Cs2AgPbBr3Cl3 (Fmm2, #42); LDA (remark: doubtful: the cell and its end members may not have kept one structure); mixing energy relative to Cs2AgPbCl6 and Cs2AgPbBr6 in the I4/m structure: 5.237 meV atom⁻¹